PBEsol ΔSCF on r²SCAN+rVV10 geometries run on ZnO(10-10) (wurtzite), fluorinated, 11.9 F per square nanometre, Cl atom (bonded to 2 Zn of the surface) of reacted AlMe2Cl (split into C2H6Al (on F, O and Zn) and Cl (on Zn)), coverage 0.75 per nm² (remark: not checked against measurements; the surface is metastable, as it has a lower form; other products may be lower) finished: Cl 2p3/2 BE shift from gas-phase Al(CH3)2Cl Cl bonded to Al = 0.06 eV
r2SCAN run on amorphous InGaZnO4 of low density (5.24 g/cm³), O atom (bonded to 2 In and 1 Zn; 2.34 Å from the defect) at an O vacancy with one H 4.2 Å away (charge -1; as H on metal; the missing O was bonded to 2 In and 1 Zn; the metals nearest to the vacant site are In at 1.6 Å, In at 1.8 Å, Zn at 2.2 Å, Zn at 2.6 Å and In at 3.4 Å) (remark: not checked against measurements; a learned potential made the glass; metals trap two of the electrons, and in HSE06 such forms are almost never as stable as charge +1; without the cell's charged background, about 0.2 eV higher per unit of positive charge; with the core hole its sign may differ) finished: O 1s binding energy shift in the initial-state approximation, relative to the O mean in the pristine film = -0.89 eV, defect-induced initial-state shift in the O 1s binding energy of the same atom = -0.42 eV
rev-vdW-DF2 run on As in place of one Zr atom 4.3 Å below the Si-terminated ZrSi2(021) surface, axes c < a < b (remark: this method missed its lab check on pure metals) finished: substitution energy of As for Zr (As referenced to gas-phase AsH3 minus 3/2 H2, Zr to solid Zr) = 3.60 eV
r2SCAN run on O at the Σ5 (001) twist GB in fcc Rh, most stable site, one solute atom per 0.72 nm² finished: Voronoi polyhedral volume of the O solute atom = 11.2 Å^3
r²SCAN-D4/SMD//B3LYP-D4 run on cleavage of the Ga–O bond by H3PO4 in water for the GaF2(H2O)-OGa(OH)2(H2O) cluster model of Ga2O3, 3 further explicit waters, etchant at 1 mol/L, a path on which the metal first binds the new group (remark: this method missed its lab check; the metal has fewer neighbors than in many solids, so may react far more easily than its film; the metal may hold too few waters; ωB97M-V's barriers on metals are below measured ones; forms with a further bridge, which can be much lower, were left out) finished: free energy of activation ΔG_act (25 °C, max. rise from reactants or any prior minimum) = 31.7 kJ mol⁻¹, base-10 logarithm of the per-bond Eyring rate in s⁻¹ at 25 °C and an etchant concentration of 1 mol L⁻¹ = 7.2
ωB97M-V//ωB97X-D3(BJ) run on gas-phase dissociative ionization e⁻ + GeCl2(NMe2) → GeCl2 + NMe2⁺ (rearranged) + 2 e⁻ (remark: not checked against measurements) finished: thermodynamic threshold (T = 0 K) = 6.91 eV
r²SCAN+rVV10 run on silanol-terminated SiO2 (α-cristobalite, (101) face) with 4.9 single ≡Si–OH sites per nm², Al atom (in C4H10AlO3; bonded to 2 C, and to 2 O of the surface) of the adsorbed product of the step O-AlEt2* + O3 → O-AlEt(CH2CH2-OOOH)* (earlier: AlEt3 monomer binds at O-H and loses Et as C2H6), coverage 0.61 per nm² (remark: the product may have lower forms) finished: smallest bonded Al–C distance = 1.96 Å, maximum Al–C bond length = 1.98 Å, d_min(Al_ads–O_surf) = 1.75 Å, d_max(Al–O) to the surface = 1.99 Å, height along the surface normal, measured from the adsorbate-free slab's topmost heavy atom = 0.9 Å
HISS run on O vacancy with 2 N in place of 2 O beside it near the interface of amorphous Al2O3 on amorphous InGa3Zn2O8, 0.7 Å into the amorphous Al2O3 from interface 1 (remark: one site in one model; a metastable level in HSE06; the defect moves or rebonds away from this site; an unsure charge correction; a broken-symmetry spin state; the same calculation in HSE06 missed its lab check) finished: thermodynamic transition level ε(+6/+5) relative to the valence band maximum of amorphous InGa3Zn2O8 = 1.00 eV
HSE06 run on CdMg3Te4 (P-43m), substitutional vanadium impurity at the Cd site, an ordered alloy, with the pure elements as reservoirs (remark: a hybrid suits this metal reservoir poorly; not checked against measurements) finished: formation energy for EF in the middle of the band gap = 0.04 eV, ground-state defect charge for EF − EV = Eg/2 = 0.00 e, formation energy E_f of the defect with charge +1 for a Fermi level at the top of the valence band = -0.88 eV, formation energy E_f of the defect with charge 0 for a Fermi level at the top of the valence band = 0.04 eV
HSE06 run on C (Fd-3m), defect pair of the C self-interstitial and a substitutional Ge impurity, charge +1, spin 1/2, about C1 symmetry, nucleus: C with 4 C at 1.50 to 1.56 Å, 2.28 Å from the atom with the most spin finished: ¹³C Fermi contact term a = 33.5 MHz, dipolar ¹³C hyperfine coupling constant T (A∥ = a_iso + 2T) = 5.24 MHz, Voronoi atomic spin population ρ = 0.040 electrons, s-orbital spin population in the atom's PAW sphere = 0.005 electrons, p-orbital spin population in the atom's PAW sphere = 0.024 electrons
PW6B95-D3(BJ)//ωB97X-D3(BJ) run on complex of Ir(SiHCl2)Cl2 with HCl resulting from gas-phase silyl group transfer between IrCl3 and SiH2Cl2, triplet (remark: not checked against measurements; strong spin-orbit coupling is left out) finished: H − H(separated reactants) at 298 K = -108.9 kJ mol⁻¹
ωB97M-V//ωB97X-D3(BJ) run on gaseous Si(OMe)2(Me-amd), name: (N,N'-dimethylacetamidinato)dimethoxosilicon (remark: not checked against measurements) finished: EA (adiabatic, to the rearranged anion) = 0.90 eV
rev-vdW-DF2 run on Al(N(CH3)2)2Cp adsorbed on Al/Cu-terminated η2-CuAl(001) (axes b < c < a) (remark: an adsorbate's ring lies on the surface, and has nearly left its metal) finished: d(Al–C) in the adsorbate = 2.01 Å, length of the longest C-C bond within the adsorbed species = 1.58 Å
harmonic transition-state theory on r²SCAN+rVV10//rev-vdW-DF2 run on the reaction CH3CH2OH* → CH3CH2O* + H* on Ir(111) precovered with 3.1 acac per nm², 1.61 nm² cell, acac: acetylacetonate (remark: the same calculation in rev-vdW-DF2 missed its lab check on clean surfaces' barriers; the layer has a lower arrangement that the search missed; the layer rearranges into a lower form than its reference; the search may have missed a lower arrangement of the layer; any barrier to entering the layer is left out) finished: log10 of the probability of reaction per impinging gas molecule at 300 °C, provided the layer does not block it = -4.4
ωB97M-V/SMD//B3LYP-D4 with no outer waters run on aqueous conversion of [Co(C3H4N2)3(H2O)3]²⁺ (octahedral, quartet, ligand bound by 3 ring N, protonated at ring N ×3) to [Co(C3H4N2)3(H2O)2]²⁺ (trigonal bipyramidal, quartet, ligand bound by 3 ring N, protonated at ring N ×3), balanced by liquid water; ligand, in any protonation state: imidazole (remark: not checked against measurements) finished: standard ΔG at 25 °C = 4.2 kJ mol⁻¹
RPBE run on diffusion of the pair of substitutional S and a vacancy on Si sites along the (111) twin boundary in MnP-type NiSi (remark: not checked against measurements; a lower path may exist) finished: energy barrier to migration along [1-10] = 2.36 eV, activation energy for in-plane migration normal to [1-10] = 2.36 eV, minimum migration barrier over directions, relative to the bulk value = 0.99 eV, migration barrier in the easiest direction minus the bulk's, plus the segregation energy = -0.04 eV
DD-PBE0 on HSE06 geometries run on θ-Al2O3 (C2/m), Hf on Al's site next to a vacancy of O, charge 0, spin 1/2, on the Al site with 6 O at a mean 1.93 Å and the O site with 3 Al at a mean 1.79 Å, about Cs symmetry, nucleus: Al with 4 O at 1.74 to 1.80 Å, 5.07 Å from the atom with the most spin, mean of 2 alike (remark: the isotropic part lacks core polarization) finished: ²⁷Al isotropic hyperfine coupling constant = 13.0 MHz, axial part b of the aluminum-27 hyperfine interaction (A∥ = A_iso + 2b) = 1.00 MHz
HSE06 ΔSCF run on amorphous InGa3Zn2O8 capped with amorphous HfO2, O atom (bonded to 3 Hf at 2.09 to 2.34 Å and 1 In at 2.38 Å; 2.5 Å from the defect's centre; 0.5 Å into the amorphous HfO2 from the interface) at an O vacancy (charge +2; 2.0 Å into the amorphous HfO2 from the interface) in a stack (remark: atoms' shifts narrowly missed their lab check; one small model of the interface) finished: ΔEB(O 1s) relative to the same atom in the defect-free system = 0.76 eV
RPBE on r²SCAN geometries run on MoSi2 (I4/mmm), substitutional Be impurity at the Si site (remark: not checked against measurements; may not be converged with the cell's size) finished: defect formation energy of dissolved Be, chemical potentials fixed by bulk Be and bulk Si = 0.41 eV
r²SCAN+rVV10 run on vacuum-separated ZrO2 (010) slab containing 6 cation planes and constructed from the non-centrosymmetric orthorhombic structure (space group Pca2_1), polar axis c, 2×1 cell, bare, doped with 1 La for Zr and 1 interstitial H per 54 Å² cell, dopants in the outermost cation layer (remark: not checked against measurements; the k-mesh can miss a band edge) finished: ionisation energy at the face closer to the dopants = 6.32 eV, IP (far surface) = 8.00 eV, electron affinity (E_vac − EC), near-dopant face = 2.31 eV, electron affinity Eea of the film face away from the dopants = 3.99 eV, calculated band-gap energy (counting any surface states) = 4.01 eV
r²SCAN+rVV10 run on Ge4SeS3 (P-1), Rh on Ge's site, an ordered alloy, on the 2i site with 2 S + 1 Se neighbours at a mean 2.48 Å (remark: a lower state may be missing; the spin is unsure) finished: number of unpaired electrons (q = +1) = 0.0, number of unpaired electrons (q = 0) = 1, number of unpaired electrons (q = -3) = 0.0, on-site magnetic moment of Rh in the 0 charge state, integrated over the PAW sphere = 0.54 μ_B
HSE06 run on 4H-CSi (P6_3mc), defect pair of a substitutional Mg impurity at the Si site and a substitutional F impurity at the C site, 4H polytype, charge 0, spin 1/2, on the hexagonal site of C and the quasi-cubic site of Si, about C1 symmetry, nucleus: Mg with 1 F at 2.06 Å and 3 C at 2.06 to 2.07 Å, part of the defect, 3.26 Å from the atom with the most spin (remark: this charge is never the stable one; the isotropic part lacks core polarization) finished: A_iso(²⁵Mg) = -1.10 MHz, axial component b of the ²⁵Mg hyperfine tensor (A∥ = A_iso + 2b) = -0.59 MHz
PBEsol on r²SCAN geometries run on RuTi (Pm-3m), Cd migration by the vacancy mechanism, on Ti's site, paired with a vacancy of Ti, rich limits set by the pure elements or spontaneous vacancies, ignoring other compounds (remark: the same calculation in r2SCAN missed its lab check; may not be converged with the cell's size; an upper bound; diffusion in real samples may be far faster) finished: activation energy of diffusion with equilibrium vacancies, Ru-rich = 5.08 eV, activation energy of diffusion with equilibrium vacancies, Ti-rich = 6.59 eV
RPBE run on single Ti adatom on 1.5% biaxially tensile-strained Ru(0001) (remark: the same calculation in r2SCAN+rVV10 missed its lab check on metal adatoms) finished: adsorption energy referenced to the isolated gas-phase atom (negative if bound) = -5.671 eV